Li3Ag in P63/mmc was studied in PBE, where its theoretical electronic band gap equals 0.0 eV.

WMoS2Se2 in P3m1 (-2.4% biaxial strain in the (0001) plane) was studied in GFN1-xTB (tight binding), where its energy relative to the unstrained structure equals 13.21 meV/atom and its mean in-plane normal stress in the tension-positive convention equals -5.030 GPa.